When hexagonal K₂BaSrAs₂ (P6̄m2, #187) is calculated with r²SCAN+rVV10, the energy relative to competing phases is 19 meV/atom.

When Lu(OH)Cl2 (P21/m) is calculated with r²SCAN+D4, the energy relative to competing phases is -8 meV/atom.

When CsAg2F7 (C2/c) is calculated with r²SCAN, the energy relative to competing phases is -5 meV/atom and the energy of cohesion is 2.89 eV/atom.

When La3SnSe3 (C2) is calculated with r²SCAN+rVV10, the energy relative to competing phases is 19 meV/atom.

When KTl2Ag3S3 (P21/m) is calculated with r²SCAN+rVV10, the energy relative to competing phases is 48 meV/atom and the energy of cohesion is 3.13 eV/atom.

When CsFe2O4 (P-1) is calculated with r²SCAN+U, the energy relative to competing phases is 66 meV/atom.

When monoclinic Ti₂TaC₂ (C2/m, #12) is calculated with r²SCAN, the energy relative to competing phases is 7 meV/atom and the density of states at the Fermi level is 0.29 per eV per atom.

When monoclinic NaMo₂O₄ (P2₁/m, #11) is calculated with r²SCAN+rVV10, the energy relative to competing phases is -19 meV/atom.

We ran r²SCAN on cubic Fe₃Zn (Pm3̄m, #221) and found that its energy relative to competing phases is 25 meV/atom and its density of states at the Fermi level is 0.67 per eV per atom.

We ran r²SCAN+rVV10 on monoclinic K₄WO₄Te (Pm, #6) and found that its energy relative to competing phases is 33 meV/atom.

When orthorhombic BaCuThPS₂ (Cmcm, #63) is calculated with HSE, the energy relative to competing phases is 45 meV/atom.

When rhombohedral LaNb₃O₆ (R32, #155) is calculated with r²SCAN, the energy relative to competing phases is -48 meV/atom.